| Crystal | System | Theory | Mean distance to the nearest neighbour [Å] | Shortest distance from Ge to its first shell of neighbours [Å] | Longest distance from Ge to its first shell of neighbours [Å] |
|---|---|---|---|---|---|
| cubic In2Ge2O7 | +2.4% strain along [111], no Poisson relaxation | PBE | 1.984 | 1.909 | 1.957 |